{"compound": "RbKAuAs", "space_group": "P2_1/m", "system": "under biaxial strain of -0.75% in the (010) plane", "method": "r²SCAN", "remark": "doubtful", "ε(0)": 11.3}